[r2SCAN] ν-DyBO₃: electronic permittivity = 3.39, ionic permittivity = 8.20, refractive index = 1.84, birefringence = 0.118, reflectance below the gap = 0.088, electronic polarisability = 5.85 Å³ per formula unit
[HSE06] SrCaFe₂As₂F₂ (space group P4mm): electronic permittivity = 50.9, refractive index = 7.14, birefringence = 6.498, reflectance below the gap = 0.569, electronic polarisability = 31.3 Å³ per formula unit
[HSE06] GaHfF₅ (space group C2/c): electronic permittivity = 2.45, refractive index = 1.56, birefringence = 0.030, reflectance below the gap = 0.048, electronic polarisability = 9.46 Å³ per formula unit
[r2SCAN] Li₃BS₃ (space group Pnma): electronic permittivity = 3.57, ionic permittivity = 2.99, refractive index = 1.89, birefringence = 0.219, reflectance below the gap = 0.095, electronic polarisability = 13.9 Å³ per formula unit
[r2SCAN+U and HSE06] CoZrSbO₆ (space group P4₂nm): electronic permittivity = 4.92, ionic permittivity = 26.8, refractive index = 2.22, birefringence = 0.060, reflectance below the gap = 0.143, electronic polarisability = 14.1 Å³ per formula unit
[r2SCAN and r2SCAN+rVV10] alpha-V₂O₅ (space group Pmmn): electronic permittivity = 5.27, ionic permittivity = 12.9, refractive index = 2.29, birefringence = 0.508, reflectance below the gap = 0.154, electronic polarisability = 12.1 Å³ per formula unit [measured: electronic permittivity = 4, refractive index = 2.42]
[HSE06] LaMg₃P₃ (space group P6₃/mmc): electronic permittivity = 8.00, refractive index = 2.83, birefringence = 0.065, reflectance below the gap = 0.228, electronic polarisability = 27.6 Å³ per formula unit
[r2SCAN] BaSrNb₄O₁₂ (space group P4/mmm) (remark: has imaginary modes): electronic permittivity = 5.78, refractive index = 2.40, birefringence = 0.000, reflectance below the gap = 0.170, electronic polarisability = 36.9 Å³ per formula unit, highest polar longitudinal frequency = 855 cm-1 [measured: Ba0.5Sr0.5Nb2O6 (alloy, P4bm): refractive index = 2.2734 (single crystal, at 632.8 nm, along c), size of the birefringence = 0.039 (single crystal, at 632.8 nm, 298 K)]